H-covered Ge(001)-2×1, reaction GaCl3(g) + H* → GaCl2* + HCl(g) (exchange with a surface group; the two bonds swap partners) at a surface Ge atom, surface cell area 2.56 nm²; RPBE//r2SCAN+rVV10 (remark: not checked against measurements); energy of adsorption before reaction, with negative values for bound states 0.12 eV; reaction energy from separated reactants to separated products 0.24 eV; ΔE_rxn from the separated reactants to the adsorbed products, prior to desorption 0.38 eV; desorption energy of the gaseous product -0.14 eV
Al2 O3 [No. 167], (10-11) surface plane, corundum-type, slab thickness 15.7 Å, 1×1 cell, relaxed, cut across a 0.44 Å interlayer spacing, O termination on both faces; DFT-r2SCAN (remark: may be a surface state); binding energy of the highest occupied state relative to the vacuum level 7.45 eV
2H-AlN, As_N, neutral defects, 1 × 10²⁰ cm⁻³, directionally averaged; r2SCAN + T-matrix and Boltzmann transport (remark: this method missed its lab check); phonon thermal conductivity degradation (T = 300 K) 61 %; increase in inverse thermal conductivity at 300 K 4.5 m K/kW
interstitial H at the Σ11 (113)[1-10] symmetric tilt grain boundary in L12 Al3Sc, one segregated atom for every 1.11 nm² of boundary; RPBE (remark: not checked against measurements); Rice-Wang ΔW_sep per solute, no solute migration to a better surface site after cleavage (< 0 embrittling) -0.30 eV
the transition state of the gas-phase silylation MoOCl3 + SiHCl3 → MoO(SiCl3)Cl2 + HCl, doublet path; ωB97X-D3(BJ); absolute value of the imaginary frequency 723 cm^-1; d(Mo–H) of the additional bond between the reactants 1.94 Å; MBO of the extra Mo–H bond between the two reactants 0.21; net charge of the first reactant fragment from Hirshfeld population analysis -0.01 e; total spin population on the atoms of the first reactant 0.98
bare Mo(110), O atom (bonded to Ru) of intact adsorbed RuO4, coverage 0.89 per nm²; RPBE ΔSCF on r2SCAN+rVV10 geometries (remark: not checked against measurements; partly dissociated, with a bond stretched by over 18%; at best metastable, as a reacted form is lower; a charge-transfer final state, so the main line may lie higher); O 1s binding energy shift relative to O bonded to Ru in gas-phase RuO4 (work function of the adsorbate-free surface added) -4.68 eV
crystalline germanium (Fd-3m) with 6.8×10²⁰ cm⁻³ of antimony impurities occupying 1.56% of the lattice sites, neutral dopants in a periodic supercell, undoped r2SCAN lattice parameters, without SOC, CBM taken at L; HSE06 on r2SCAN geometries (remark: this method missed its lab check; the band edge that is followed isn't the host's outermost in this method); calculated shift in band-gap energy when the undoped host is given as many electrons, balanced by a uniform positive background charge -0.028 eV
Hg–Pb pair (neutral atoms, isolated), lowest electronic state found, relative to the separated-atom limit; scalar-relativistic ωB97M-V (remark: not checked against measurements; lacks spin-orbit coupling, which matters here); interaction energy at a separation of 1.2 Å 177.1 eV; interaction energy at a separation of 1.3 Å 116.8 eV; interaction energy at a separation of 1.4 Å 76.59 eV; interaction energy at a separation of 1.5 Å 50.10 eV; interaction energy at a separation of 1.6 Å 32.77 eV; interaction energy at a separation of 1.8 Å 13.86 eV
amorphous SiO2 with one OH group to six Si (modelled as Si36O75H6), reaction Si-OH + H2O → Si-OH + H2O of one molecule with one Si-OH bond, at one 1.6 Å bond picked as typical, with the attacked Si bonded to 4 O, and the leaving O to 1 H and 1 Si at an angle of 126° to the bond; r2SCAN+rVV10 (remark: this method missed its lab check on reaction energies; the glass is a bond-switching model; an exchange, so it measures only a rearrangement of the glass); free energy change of the reaction at 25 °C with the by-product evolved as gas and every gaseous species at 1 bar 0.00 eV; free energy change of the reaction at 400 °C with the by-product evolved as gas and every gaseous species at 1 bar 0.00 eV; free energy change of the reaction at 900 °C with the by-product evolved as gas and every gaseous species at 1 bar 0.00 eV
V–Y pair (neutral atoms, isolated), lowest electronic state found, relative to the separated-atom limit; scalar-relativistic ωB97M-V (remark: not checked against measurements); interaction energy at a separation of 2 Å 0.141 eV; interaction energy at a separation of 2.2 Å -0.311 eV
AlClI3(ads) → AlClI2(ads) + I(ads) on Al-terminated Al3Ti(110); harmonic transition-state theory on optB88-vdW//rev-vdW-DF2 (remark: the same calculation in rev-vdW-DF2 missed its lab check on barriers; a bond is so stretched that an adsorbate may be little more than its pieces; further bonds break past the saddle); log10(kf/s⁻¹) at 200 °C 12.1; log10(kf/s⁻¹) at 300 °C 12.2; log10(kf/s⁻¹) at 400 °C 12.2
amorphous oxide of In and Ga in the atomic ratio 3:1, In atom (bonded to 6 O; 3.85 Å from the defect) at an O vacancy (charge +2; the missing O was bonded to 4 In and 1 Ga; nearest metals Ga at 2.2 Å, In at 2.2 Å, In at 2.4 Å, In at 2.5 Å and In at 2.6 Å); HSE06 on r2SCAN geometries (remark: such values missed their lab check, which had only other elements; a learned potential made the glass; includes a lasting rearrangement of the glass); nuclear quadrupole interaction constant C_Q(¹¹⁵In) -296 MHz
N on O's site in a stack of amorphous HfO2 between TiN(001) electrodes with 5.2 more O per nm², 4.7 Å from the electrode's outer plane at interface 1, in the amorphous HfO2, at a site bonded to 3 Hf, 8.6×10¹³ per cm²; DFT-r2SCAN (remark: one site in one model); q at EF of the electrode -1 e; Bader electrons gained by the electrode from the defect -0.30; net atomic charge of N from Bader analysis -1.74 e; d(N–Hf), shortest bond of the N atom 2.08 Å
Ga1 In1 O4 Zn1 [No. 160], As_Zn, ordered approximant, net defect charge +1 e; DFT-PBEsol (remark: its small supercell probably lowers the symmetry; rough, as it relaxed to another structure than r2SCAN's; that move may be an artifact of one k-point); on-site spring constant k_min of arsenic in the most compliant direction 13.9 eV/Å²; on-site force constant of As along the intermediate principal axis 14.2 eV/Å²; largest eigenvalue of the on-site force-constant matrix of As 15.0 eV/Å²
SiGe:Bi (F-43m, [Bi] = 1.5×10²¹ cm⁻³, 6.25% of the Ge sublattice), neutral dopants arranged periodically in an ordered alloy, fixed undoped r2SCAN cell, without spin-orbit interaction; LAK on r2SCAN geometries (remark: the same calculation in HSE06 missed its lab check; the sampled k-points may miss some valleys); optical mass of the pristine host at the same free-electron density with compensating jellium 0.406 mₑ; bare free-carrier plasmon energy of the impurity-free host with the same number of added electrons in jellium 2.23 eV
the reaction NH3* + F* → NH2* + HF* on Ni/Si-terminated NiSi(111); rev-vdW-DF2 (remark: not checked against measurements); energy of reaction with all species adsorbed separately 1.65 eV
electron-attachment-induced dissociation of gaseous RuI into Ru⁻ and a neutral iodine atom; B2GP-PLYP-D3(BJ)//ωB97X-D3(BJ) (remark: not checked against measurements; includes a large, rough spin-orbit shift; an atom's spin-orbit lowering may be too small); Eth (thermochemical, 0 K) 1.76 eV
pristine Cu(110) after an uptake of 1.4 Cl atoms nm⁻², recoil ejection of CuCl from the surface, kick along the outward normal to the group CuCl as a whole with ligands that it shared with its neighbours, which has 7 Cu-Cu and 1 Cl-Cu bonds to the surface and whose Cu lies 1.83 Å below the highest atom, 0.72 nm² cell at 0 K, one trajectory after a recoil of 4.452 eV; r2SCAN molecular dynamics; peak force opposing CuCl ejection 2.03 eV/Å; Δz(CuCl) at peak force 0.920 Å; CuCl exit angle relative to the normal as it clears the surface 1 deg; in-plane COM kinetic energy of the outgoing CuCl as it escapes the surface 0.00 eV; E_kin (rot. + vib.) of the outgoing CuCl as it escapes the surface 0.06 eV; substrate kinetic energy as CuCl escapes from the surface 0.15 eV
a-In–Ga–Zn–O with cation ratio In:Ga:Zn = 1:4:1, Ga atom (bonded to 5 O; 2.42 Å from the defect) at interstitial H (charge +1; as a hydroxyl; nearest metals Ga at 2.4 Å, Ga at 2.6 Å, In at 2.6 Å, Ga at 2.8 Å and Ga at 2.9 Å); DFT-r2SCAN (remark: not checked against measurements; a learned potential made the glass; includes a lasting rearrangement of the glass; without the cell's charged background, about 0.2 eV higher per unit of positive charge; with the core hole its sign may differ); initial-state Ga 1s core-level shift (CLS) from the mean Ga binding energy in the defect-free film 0.13 eV; Ga 1s binding energy shift in the initial-state approximation, relative to the same atom without the defect -0.08 eV
water-induced Si–Si bond scission in the Si(OH)3-SiH3 cluster model of silicon in aqueous solution, 1 further explicit water, in pure water, associative path; B3LYP-D4/C-PCM (remark: this method missed its lab check); free energy difference at 25 °C between the two points that fix the ωB97M-V barrier (upper minus lower) 130.4 kJ mol⁻¹
a-In–Ga–Zn–O with cation ratio In:Ga:Zn = 1:3:2, Ga atom (bonded to 4 O; 3.91 Å from the defect) at an O vacancy (charge 0; the missing O was bonded to 1 In, 1 Ga and 1 Zn; nearest metals Zn at 1.7 Å, In at 2.0 Å, Ga at 2.6 Å, Zn at 3.2 Å and Ga at 3.6 Å); HSE06 on r2SCAN geometries (remark: such values missed their lab check; a learned potential made the glass; the sign means little, as η is near 1); nuclear quadrupole coupling constant C_Q of ⁷¹Ga -11.9 MHz
gas-phase reaction AlH2F → AlHF + H; a collision-limit estimate on r2SCAN-D4//PBE0-D3(BJ) with Lindemann falloff (remark: not checked against measurements); upper-limit log10 k (k in s⁻¹) at 300 °C with 100 Pa of N2 as bath gas -18.5
substitutional K on the Ba site at the 180° domain wall lying in the (100) plane of tetragonal BaTiO3, SrTiO3-clamped a and b axes, net charge -1 on the defect, crystal coordinates (0, 0, 0) in the non-polar parent cell, defect density on the wall 1 per 65 Å²; HSE06 on r2SCAN+rVV10 geometries (remark: not checked against measurements; uncorrected for its images' field, which can attract the wall); defect–domain-wall binding energy (positive = attractive) 0.001 eV; magnitude of the defect energy difference between the two domains 0.000 eV
the Σ41 (910)[001] symmetric tilt grain boundary in bcc Ta; PBEsol with spin–orbit coupling + Landauer transport (remark: the same calculation in r2SCAN missed its lab check; a lower structure may exist); area-normalized resistance 0.377 fΩ m²; mean reflection coefficient for electrons 40.6 %; specific Landauer conductance (per unit area) 1.076 ×10¹⁵ S/m²